Simulation summary

clean anatase TiO₂(101) surface, Cl atom (in ClF2; bonded to 2 F, and to O of the surface) of reacted ClF3 (split into ClF2 (on O) and F (on Ti)), surface coverage 0.86 nm⁻² by PBEsol ΔSCF on r²SCAN+rVV10 geometries (remark: its lab check passed, but had no case like this; other products may be lower; less sure, as electrons probably drifted into a level that the hole pulls down) → binding energy Eb of the chlorine 2p3/2 level with respect to the vacuum level of the surface without adsorbates (calibrated to one measured line) 209.35 eV
(0001)-oriented α-Al₂O₃ with its surface hydroxylated to 15.3 bridging OH per nm², Cl atom (in Cl3W; bonded to W; accepting an H bond from O; one of 3 alike) of the adsorbed product of the step O-H* + O-WCl4* → (O)2WCl3* + HCl (earlier: WCl5 binds at O-H and loses Cl as HCl), surface coverage 0.73 nm⁻² by PBEsol ΔSCF on r²SCAN+rVV10 geometries (remark: its lab check passed, but had no case like this; the product may have lower forms; less sure, as electrons probably drifted into a level that the hole pulls down) → binding energy Eb of the chlorine 2p3/2 level with respect to the vacuum level of the surface without adsorbates (calibrated to one measured line) 202.38 eV
bare NiSi(010), in the setting Pnma, whose b is the shortest axis, Cl atom (bonded to W, and to Ni of the surface; one of 2 alike) of intact adsorbed WCl5, coverage 0.89 per nm² by r²SCAN ΔSCF on r²SCAN+rVV10 geometries (remark: its lab check passed, but had no case like this; the thin slab distorts; the surface is metastable, as it has a lower form; at best metastable, as a reacted form is lower) → BE(Cl 2p3/2) relative to the Fermi edge with single-line experimental calibration 198.17 eV
AlN(0001) slab with three F adatoms per four first-layer Al atoms, Cl atom (bonded to Al of the surface) of reacted SiH2Cl2 (split into ClH2Si (on Al and F) and Cl (on Al)), surface coverage 1.00 nm⁻² by HSE06 ΔSCF on r²SCAN+rVV10 geometries (remark: its lab check passed, but had no case like this; the slab has an unscreened polarization field; the slab's own field lowers the top's lines by roughly 0.55 eV against the substrate's; other products may be lower) → binding energy Eb of the chlorine 2p3/2 level with respect to the vacuum level of the surface without adsorbates (calibrated to one measured line) 204.32 eV
HfO₂ (amorphous, 6.7 surface OH per nm²), Cl atom (bonded to Si, and to Hf of the surface; one of 2 alike) of intact adsorbed SiMe2Cl2, surface coverage 0.84 nm⁻² by r²SCAN ΔSCF on r²SCAN+rVV10 geometries (remark: its lab check passed, but had no case like this; one small patch, and a learned potential made the glass; at best metastable, as a reacted form is lower; a bond of the surface opens) → binding energy Eb of the chlorine 2p3/2 level with respect to the vacuum level of the surface without adsorbates (calibrated to one measured line) 202.93 eV
clean Si-Co-Si trilayer-terminated CoSi₂(111), Cl atom (bonded to Si of the surface; one of 2 alike) of reacted NbCl5 (split into Cl3Nb (on Co and Si) and 2 × Cl (on Si)), surface coverage 0.91 nm⁻² by r²SCAN ΔSCF on r²SCAN+rVV10 geometries (remark: its lab check passed, but had no case like this; other products may be lower) → BE(Cl 2p3/2) relative to the Fermi edge with single-line experimental calibration 198.23 eV
clean monoclinic ZrO₂(-111) surface, Cl atom (bonded to Mo, and to Zr of the surface; Cl-Mo 2.59 Å, Cl-surface Zr 2.68 Å) of intact adsorbed MoOCl4, surface coverage 0.75 nm⁻² by r²SCAN ΔSCF on r²SCAN+rVV10 geometries (remark: its lab check passed, but had no case like this; partly dissociated, with a bond stretched by over 18%) → binding energy Eb of the chlorine 2p3/2 level with respect to the vacuum level of the surface without adsorbates (calibrated to one measured line) 203.57 eV
clean Pt(111), Cl atom (in Cl3MoO; bonded to Mo) of the adsorbed product of the step MoOCl4 → MoOCl3* + Cl*, surface coverage 0.94 nm⁻² by PBEsol ΔSCF on r²SCAN+rVV10 geometries (remark: its lab check passed, but had no case like this; the program warned about the relaxation's electronic state; the product may have lower forms; a charge-transfer final state, so the main line may lie higher) → BE(Cl 2p3/2) relative to the Fermi edge with single-line experimental calibration 197.72 eV
TiN(111)/o-Hf₀.₅Zr₀.₅O₂/TiN(111) capacitor, added Cl atom (bonded to 3 Ti at 2.46 to 2.60 Å and 2 Zr at 2.49 to 2.53 Å; 1.6 Å into the orthorhombic Hf0.5Zr0.5O2 from the electrode's outer plane that the polarization points towards) at Cl on O's site (1.6 Å into the orthorhombic Hf0.5Zr0.5O2 from the electrode's outer plane that the polarization points towards) in a stack by r²SCAN ΔSCF (remark: atoms' shifts narrowly missed their lab check; one small model of the interface; includes a wider rearrangement of the stack; atoms move off their sites; the stack's own moments are left out; the oxide's binding energies are probably too high) → Cl 2p3/2 CEBE (zero at EF, scale calibrated to one measured line) 201.17 eV
HfO₂/SiO₂/Si₀.₇₅Ge₀.₂₅(001) (channel strained to Si), added Cl atom (bonded to 1 Si at 2.08 Å; 0.5 Å into the amorphous SiO2 from the Si0.75Ge0.25/SiO2 interface at the channel's lower face) at a Si dangling bond (backed by two Ge and one Si) with added Cl (charge 0; 0.1 Å into the Si0.75Ge0.25 from the Si0.75Ge0.25/SiO2 interface at the channel's lower face) in a stack by r²SCAN ΔSCF on HSE06 geometries (remark: atoms' shifts narrowly missed their lab check; one small model of the interface; the alloy is an ordered stand-in) → Cl 2p3/2 BE referenced to the Si₀.₇₅Ge₀.₂₅ VBM (calibrated to a single experimental peak) 198.86 eV
clean Cu(111), Cl atom (in BCl2; bonded to B) of the adsorbed product of the step BCl3 → BCl2* + Cl*, surface coverage 1.14 nm⁻² by r²SCAN ΔSCF on r²SCAN+rVV10 geometries (remark: its lab check passed, but had no case like this; the product may have lower forms) → BE(Cl 2p3/2) relative to the Fermi edge with single-line experimental calibration 199.00 eV
bare W(110), Cl atom (bonded to 3 W of the surface) of the adsorbed product of the step SiCl4 → SiCl3* + Cl*, coverage 0.88 per nm² by PBEsol ΔSCF on r²SCAN+rVV10 geometries (remark: its lab check passed, but had no case like this; the product may have lower forms) → BE(Cl 2p3/2) relative to the Fermi edge with single-line experimental calibration 199.61 eV
clean NiAl(110) surface, Cl atom (bonded to W) of intact adsorbed WOCl4, surface coverage 1.08 nm⁻² by r²SCAN ΔSCF on r²SCAN+rVV10 geometries (remark: its lab check passed, but had no case like this; partly dissociated, with a bond stretched by over 18%; a charge-transfer final state, so the main line may lie higher) → BE(Cl 2p3/2) relative to the Fermi edge with single-line experimental calibration 197.78 eV
fluorinated β-phase Ga₂O₃(010) with terminal and bridging F densities of 2.9 and 8.7 per nm², Cl atom (in Cl3Hf; bonded to Hf, and to Ga of the surface) of reacted HfCl4 (split into Cl3Hf (on F and Ga) and Cl (on Ga)), surface coverage 0.73 nm⁻² by HSE06 ΔSCF on r²SCAN+rVV10 geometries (remark: its lab check passed, but had no case like this; the surface is metastable, as it has a lower form; other products may be lower) → binding energy Eb of the chlorine 2p3/2 level with respect to the vacuum level of the surface without adsorbates (calibrated to one measured line) 205.86 eV
Si₀.₅Ge₀.₅(100) with Si–OH and Ge–H on every dimer, alternating sides along the dimer row, Cl atom (bonded to Ge of the surface) of reacted Cl2 (split into Cl (on Ge) and Cl (on Si)), surface coverage 0.82 nm⁻² by HSE06 ΔSCF on r²SCAN+rVV10 geometries (remark: one random arrangement of the alloy; other products may be lower) → binding energy Eb of the chlorine 2p3/2 level with respect to the vacuum level of the surface without adsorbates (calibrated to one measured line) 203.25 eV
hydroxylated α-cristobalite SiO₂(101) (single silanols, 4.9 OH/nm²), Cl atom (in Cl2H2O2W; bonded to W; accepting an H bond from O) of the adsorbed product of the step O-WCl3(OH)* + H2O → O-WCl2(OH)2* + HCl (earlier: WCl5 binds at O-H and loses Cl as HCl, then H2O replaces the grafted group's Cl with OH, releasing HCl), surface coverage 0.61 nm⁻² by PBEsol ΔSCF on r²SCAN+rVV10 geometries (remark: its lab check passed, but had no case like this; the product may have lower forms) → binding energy Eb of the chlorine 2p3/2 level with respect to the vacuum level of the surface without adsorbates (calibrated to one measured line) 204.25 eV
clean GaN(10-10) surface, Cl atom (bonded to Ga of the surface) of reacted AlCl3 (split into AlCl2 (on Ga and N) and Cl (on Ga)), surface coverage 1.01 nm⁻² by r²SCAN ΔSCF on r²SCAN+rVV10 geometries (remark: its lab check passed, but had no case like this; other products may be lower) → binding energy Eb of the chlorine 2p3/2 level with respect to the vacuum level of the surface without adsorbates (calibrated to one measured line) 203.06 eV
clean Rh(111), Cl atom (bonded to Si) of intact adsorbed SiMeCl3, surface coverage 1.01 nm⁻² by r²SCAN ΔSCF on r²SCAN+rVV10 geometries (remark: its lab check passed, but had no case like this; at best metastable, as a reacted form is lower; the hole is probably overscreened in this small cell; a charge-transfer final state, so the main line may lie higher) → BE(Cl 2p3/2) relative to the Fermi edge with single-line experimental calibration 200.60 eV
bare β-Si₃N₄ (0001) surface, Cl atom (bonded to Ta, and to Si of the surface; Cl-Ta 2.85 Å, Cl-surface Si 2.08 Å) of intact adsorbed TaCl5, surface coverage 0.67 nm⁻² by PBEsol ΔSCF on r²SCAN+rVV10 geometries (remark: its lab check passed, but had no case like this; the surface is metastable, as it has a lower form; partly dissociated, with a bond stretched by over 18%) → binding energy Eb of the chlorine 2p3/2 level with respect to the vacuum level of the surface without adsorbates (calibrated to one measured line) 205.83 eV
clean Pd(111), Cl atom (bonded to Hf, and to Pd of the surface; one of 3 alike) of intact adsorbed HfCl4, surface coverage 0.95 nm⁻² by RPBE ΔSCF on r²SCAN+rVV10 geometries (remark: its lab check passed, but had no case like this) → BE(Cl 2p3/2) relative to the Fermi edge with single-line experimental calibration 198.30 eV
clean Al(111), Cl atom (bonded to Al of the surface) of the adsorbed product of the step AlCl3 → AlCl2* + Cl*, surface coverage 0.91 nm⁻² by r²SCAN ΔSCF on r²SCAN+rVV10 geometries (remark: its lab check passed, but had no case like this; the product may have lower forms) → BE(Cl 2p3/2) relative to the Fermi edge with single-line experimental calibration 198.05 eV
distorted, bare (100) slab of cubic TaN, Cl atom (in Cl4MoO; bonded to Mo) of reacted MoOCl4 (split into Cl4Mo (on N and Ta) and O (on Ta)), surface coverage 0.65 nm⁻² by r²SCAN ΔSCF on r²SCAN+rVV10 geometries (remark: its lab check passed, but had no case like this; the thin slab distorts; the surface is metastable, as it has a lower form; the slab is probably too thin, so it may be 0.4 eV off; other products may be lower) → BE(Cl 2p3/2) relative to the Fermi edge with single-line experimental calibration 197.25 eV
adsorbate-free Y₂O₃(111) in the bixbyite structure, Cl atom (in Cl3Hf; bonded to Hf, and to Y of the surface; one of 2 alike) of reacted HfCl4 (split into Cl3Hf (on O and Y) and Cl (on Y)), surface coverage 0.52 nm⁻² by HSE06 ΔSCF on r²SCAN+rVV10 geometries (remark: its lab check passed, but had no case like this; other products may be lower) → binding energy Eb of the chlorine 2p3/2 level with respect to the vacuum level of the surface without adsorbates (calibrated to one measured line) 202.88 eV
bare Mo(110), Cl atom (bonded to Al, and to Mo of the surface) of intact adsorbed AlMeCl2, coverage 0.89 per nm² by RPBE ΔSCF on r²SCAN+rVV10 geometries (remark: its lab check passed, but had no case like this; at best metastable, as a reacted form is lower) → BE(Cl 2p3/2) relative to the Fermi edge with single-line experimental calibration 198.95 eV